Simulation summary

r2SCAN+rVV10 run on Gd3I3KNO2 (space group #12) finished: density = 5.88 g/cm³, energy above competing phases = 63 meV/atom, cohesive energy = 5.30 eV/atom
HSE06+MBD-FI (on r2SCAN+rVV10's structures) run on V7CH3Se14 (space group #143), scheme: MBD-FI, parts: layers finished: exfoliation energy in HSE06+MBD-FI = 12.7 meV/Å²
DFT (r2SCAN) run on α-Pt12Si5 finished: density = 16.35 g/cm³, energy above competing phases = 92 meV/atom, cohesive energy = 5.99 eV/atom, states at Fermi level = 0.31 per eV per atom; vs expt.: density 16.83 g/cm³ (α, high-temperature, Pt12Si5 type)
DFT (r2SCAN) run on Ag32AuF40Li7 (space group #75) finished: density = 7.06 g/cm³, energy above competing phases = 37 meV/atom, cohesive energy = 3.24 eV/atom